{"formula": "Li₃TaNb₂Co₃Al₃", "sg": "Cc", "xc": "HISS", "remark": "doubtful: it includes the strain energy of another functional's geometry", "energy relative to the Imm2 order with 100% unlike pairs [meV/atom]": 167.0}